Computed values

When the TaCo₃(100) surface (space group I4/mmm) (7.2-Å-thick slab) is calculated with HISS, the work function φ is 4.24 eV.
When Au at the As position in Cu₃AsS₄ (space group P-43m) (1/4 substitution) is calculated with r2SCAN, the density of electronic states g(E) within roughly 0.4 eV on either side of the Fermi level is 0.502 states/eV per atom.
When Ba₂Pd₄AuSb₃ (space group P-4m2) is calculated with PBEsol, the length of lattice vector a is 4.672 Å and the lattice parameter c is 10.61 Å.
When Pt2Cu3 (space group P42/m) is calculated with HSE06, the density of electronic states g(E) within roughly 0.2 eV on either side of the Fermi level is 0.321 states/eV per atom.
We ran LDA on P at the Se position in Sc₅CSe₄ (space group I4/m) (1/12 substitution) and found that its density of electronic states g(E) within roughly 0.4 eV on either side of the Fermi level is 0.455 states/eV per atom.
When ordered Ga₀.₇₅Al₀.₂₅P₀.₅Sb₀.₅ (space group R3m) is calculated with PBEsol, the density of electronic states g(E) within roughly 0.2 eV on either side of the Fermi level is 0.040 states/eV per atom, the Hill-averaged shear modulus G_H is 35.91 GPa, the modulus of elasticity (Hill average) is 90.50 GPa, the C11 is 112.5 GPa, the C12 is 38.63 GPa and the C13 is 32.64 GPa.
We ran r²SCAN+D3(BJ) on a sheet of Te2As2S (space group P-1) (2 layers) and found that its ⟨d_NN⟩ is 2.435 Å, its distance between the outermost atomic planes is 13.16 Å and its average spacing between neighboring layers is 7.525 Å.
We ran r2SCAN on W at the Ti position in B11 TiAg (space group P4/nmm) (1/16 substitution) and found that its density of electronic states g(E) within roughly 0.4 eV on either side of the Fermi level is 0.628 states/eV per atom.
When the ordered Mg₀.₂₅Cd₀.₅Zn₀.₂₅S(11-20) surface (space group R3m) (8.0-Å-thick slab) is calculated with HSE06, the calculated minimum direct energy gap is 3.164 eV.
When Pd₅PtSn₈ (space group P2/m) is calculated with r2SCAN, the density of electronic states g(E) within roughly 0.4 eV on either side of the Fermi level is 0.332 states/eV per atom.
When the CaMgSi₂P₄(100) surface (space group I-4) (12.6-Å-thick slab) is calculated with HSE06, the calculated energy band gap is 1.54 eV.
When the ordered Ga₀.₂₅Al₀.₇₅As₀.₂₅Sb₀.₇₅(11-20) surface (space group P3m1) (8.5-Å-thick slab) is calculated with MACE-MPA-0 (machine-learned potential), the γ_surf is 0.44 J m⁻².